DFT results

r2SCAN shifted to the HSE06 gap predicts that Eu2BN2I (space group R-3m) has an ordinary index no at 589 nm (E ⊥ c) of 2.43 and an index of refraction for c-polarized light (589 nm) of 2.63.

r2SCAN+U shifted to the HSE06 gap gives Fe3AmB4O12 (space group C2) a refractive index at 589 nm at 54° to the c axis of 1.88, an index of refraction along b at a wavelength of 589 nm of 1.95 and a n (λ = 589 nm, E at 30° to a) of 1.95.

r2SCAN+rVV10 shifted to the HSE06 gap gives C2H6N2O (space group P212121) a refractive index at 589 nm for light polarized along a of 1.62, an index of refraction along b at a wavelength of 589 nm of 1.68 and an index of refraction for c-polarized light (589 nm) of 1.66.

r2SCAN+rVV10 shifted to the HSE06 gap gives Li2C5O5·2H2O (space group C2/c) a refractive index at 589 nm at 5° to the c axis of 1.60, a refractive index at 589 nm nearly normal to the bc plane of 2.51 and an index of refraction along b at a wavelength of 589 nm of 2.65.

r2SCAN shifted to the HSE06 gap predicts that Sn2GeSi (space group I-42d) has an ordinary index no at 589 nm (E ⊥ c) of 4.81 and an index of refraction for c-polarized light (589 nm) of 4.65.

r2SCAN+rVV10 shifted to the HSE06 gap gives K2Hg3Ge2S8 (space group Aea2) a refractive index at 589 nm for light polarized along a of 2.51, an index of refraction along b at a wavelength of 589 nm of 2.50 and an index of refraction for c-polarized light (589 nm) of 2.24.

r2SCAN shifted to the HSE06 gap gives Cu6BaGe2S8 (space group Pbcm) a refractive index at 589 nm for light polarized along a of 3.15, an index of refraction along b at a wavelength of 589 nm of 2.99 and an index of refraction for c-polarized light (589 nm) of 3.09.

r2SCAN+rVV10 shifted to the HSE06 gap predicts that Pb3Cs2Br8 (space group C2/m) has a refractive index at 589 nm for light polarized along a of 1.95, an index of refraction along b at a wavelength of 589 nm of 1.98 and a refractive index at 589 nm normal to the ab plane of 1.98.

r2SCAN shifted to the HSE06 gap + SOC predicts that NaTl2PaSe4 (space group P2/m) has a n (λ = 589 nm, E at 28° to a) of 2.81, an index of refraction along b at a wavelength of 589 nm of 3.00 and a refractive index at 589 nm at 11° to the c axis of 3.37.

r2SCAN+rVV10 shifted to the HSE06 gap gives C17H11N3 (space group P-1) a n (λ = 589 nm, E at 25° to a) of 1.68, a refractive index for 589 nm light polarised at an angle of 8° to the b-axis of 2.05 and a refractive index at 589 nm at 23° to the c axis of 2.24.

r2SCAN+rVV10 shifted to the HSE06 gap predicts that C7H10O4S2 (space group Cc) has an index of refraction along b at a wavelength of 589 nm of 1.71, a refractive index approximately perpendicular to (001) at a wavelength of 589 nm of 1.72 and a n (λ = 589 nm, E at 3° to a) of 1.74.

r2SCAN+rVV10 shifted to the HSE06 gap gives CeCsTeCl2 (space group Cmcm) a refractive index at 589 nm for light polarized along a of 2.14, an index of refraction along b at a wavelength of 589 nm of 1.86 and an index of refraction for c-polarized light (589 nm) of 2.14.